When tetrakis(dimethylamido)hafnium adsorbed on a full inhibitor layer of 1-hexyne (bound by BuCCH + OH* → C6H9* + H2O; 5.0 per nm²), less one molecule per cell, on a-HfO2 (6.7 OH/nm²) (in-plane cell area 1.19 nm², pressure of the gas 10 Pa) is calculated with transition-state theory on HSE06-D3(BJ)//r2SCAN+rVV10 (remark: not checked against measurements; one patch of a glass that a learned potential made; with estimated vibrations), the log10 θeq of the intact molecule at 250 °C, neglecting reactions is -8.1.